First-principles data

Calculations on a (0001) slab of RbMo3Te3 (P63/m, hexagonal) (4.6 Å film) with DFT-PBEsol yield an E_surf of 0.85 J/m^2.
With DFT-PBE, we obtain for the (110) surface of MoGeSi (I4mm) (9.2 Å film) (remark: doubtful: it includes the strain energy of another functional's geometry) an E_surf of 1.88 J/m^2.
Calculations on a (11-20) slab of WC-type molybdenum monophosphide (6.4 Å film) with DFT-PBE (remark: doubtful: it includes the strain energy of another functional's geometry) yield an E_surf of 2.36 J/m^2.
With DFT-PBE, we obtain for a (010) slab of chromium(III) tantalate (Cmmm, orthorhombic) (9.8 Å film) (remark: doubtful: it includes the strain energy of another functional's geometry) an E_surf of 0.58 J/m^2.
Calculations on a (010) slab of Ga3PAs2 (Imm2, orthorhombic) (12.0 Å film) with DFT (LDA) (remark: doubtful: it includes the strain energy of another functional's geometry) yield an E_surf of 0.80 J/m^2.
With optB88-vdW, we obtain for a (110) slab of CsCl-type ruthenium monosilicide (Pm-3m, cubic) (6.1 Å film) (remark: doubtful: it includes the strain energy of another functional's geometry) an E_surf of 1.68 J/m^2.
With DFT-PBEsol, we obtain for a (111) slab of AuCu3-type MgPd3 (4.5 Å film) an E_surf of 1.51 J/m^2.
Calculations on a (11-20) slab of InYAl2N4 (P3m1, trigonal) (6.8 Å film) with DFT-PBEsol (remark: doubtful: it includes the strain energy of another functional's geometry) yield an E_surf of 1.22 J/m^2.
Calculations on a (110) slab of KNaH2 (P4/mmm, tetragonal) (7.7 Å film) with PET-OMat-S (machine-learned potential) yield an E_surf of 0.09 J/m^2.
Calculations on a (010) slab of AuAl (P21/m, monoclinic) (5.2 Å film) with DFT (LDA) (remark: doubtful: it includes the strain energy of another functional's geometry) yield an E_surf of 1.23 J/m^2.
With DFT-r2SCAN, we obtain for a (010) slab of WNb (Cmmm, orthorhombic) (13.7 Å film) (remark: doubtful: it includes the strain energy of another functional's geometry) an E_surf of 2.79 J/m^2.
With LDA (VWN), we obtain for the (0001) surface of hcp Ru (P63/mmc) (4.2 Å film) (remark: doubtful: it includes the strain energy of another functional's geometry) an E_surf of 3.11 J/m^2.
Calculations on the (10-10) surface of 6H-ZnS (P63mc) (7.7 Å film) with PET-OMAD-S (machine-learned potential) yield an E_surf of 0.86 J/m^2.
With DFT-PBE, we obtain for the (100) surface of orthorhombic TiNiSi (Pnma) (9.1 Å film) (remark: doubtful: it includes the strain energy of another functional's geometry) an E_surf of 2.71 J/m^2.
With PET-MAD-S 1.6 (machine-learned potential), we obtain for a (110) slab of rocksalt thallous iodide (12.6 Å film) an E_surf of 0.18 J/m^2.
Calculations on a (100) slab of tetragonal tungsten silicide (I4/mmm, tetragonal) (4.8 Å film) with optB88-vdW (remark: doubtful: it includes the strain energy of another functional's geometry) yield an E_surf of 2.73 J/m^2.